DFT results

With PBE0-D3(BJ), we obtain for gaseous BMe2(NCO) a B-C distance (centre to ligand) of 1.563 Å, a B-N distance (centre to ligand) of 1.431 Å, an intrinsic atomic orbital charge on the central B of 0.45 e and a Bader charge on the central B of 2.10 e.
With ωB97X-D3(BJ), we obtain for gaseous B(CH2tBu)Cl2⁻ (doublet, anion of: dichloro(neopentyl)borane) a B-C distance (center to ligand) of 1.607 Å, a B-Cl distance (center to ligand) of 1.876 Å, a smallest C-B-Cl angle of 113 degrees, a largest C-B-Cl angle of 114 degrees and a Cl-B-Cl angle of 110 degrees.
With ωB97X-D3(BJ), we obtain for gaseous B(vinyl)⁻ (doublet, anion of: vinylboron) a B-C distance (center to ligand) of 1.477 Å.
With ωB97X-D3(BJ), we obtain for gaseous BMe(NEt2)⁻ (singlet, anion of: (diethylamido)(methyl)boron) (remark: more diffuse functions might bind the anion more; the ion is at best metastable) a B-C distance (center to ligand) of 1.621 Å, a B-N distance of 1.440 Å and a C-B-N angle of 113 degrees.
Calculations on gaseous [B(tBu)3]2 with PBE0-D3(BJ) yield a B-C distance (centre to ligand) of 1.626 Å, an intrinsic atomic orbital charge on the central B of 0.33 e, a Bader charge on the central B of 1.87 e and a distance between the two central atoms of 5.410 Å.
With ωB97X-D3(BJ), we obtain for the reactant complex of the gas-phase ligand exchange Ti(CH3)Cl3 + BH3 → TiHCl3 + BH2CH3 (singlet) a B-C distance (bond that the reaction forms) of 3.14 Å and a B-C Mayer bond order (bond that the reaction forms) of 0.00.
Calculations on gaseous BMe(OH) (name: hydroxo(methyl)boron) with ωB97X-D3(BJ) yield a B-C distance of 1.566 Å, a B-O distance of 1.348 Å and a C-B-O angle of 123 degrees.
Calculations on gaseous [BMe3]2 with PBE0-D3(BJ) yield a B-C distance (centre to ligand) of 1.568 Å, an intrinsic atomic orbital charge on the central B of 0.40 e, a Bader charge on the central B of 2.01 e and a distance between the two central atoms of 3.673 Å.